Calculated properties

Task: estimate the HISS result for Co5Cu (space group P-6m2, no. 187).
Answer: computed band gap E_g 0.00 eV

Q: What does DFT-HSE06 give for the (101) surface of BaLa2Zn3 (space group P4/mmm) (14.3 Å film)?
A: The computed band gap E_g is 0.00 eV.